We ran r2SCAN ΔSCF on r2SCAN+rVV10 geometries on a surface Cu atom (bonded to 9 Cu, and to O of the adsorbate; 0.1 Å above the adsorbate-free surface's top heavy atom) beside intact adsorbed MeCHO on bare Cu(111) (coverage 1.14 per nm²) and found that its E_B(Cu 2p3/2) (E_F = 0, calibrated to one experimental line) is 932.44 eV, its copper 2p3/2 core-electron binding energy shift (ΔCEBE) from the same level in the substrate is -0.36 eV, its Cu 2p3/2 XPS shift due to initial-state effects, measured from the substrate's own peak is -0.34 eV and its ΔBE_final(Cu 2p3/2) vs. substrate peak is -0.02 eV.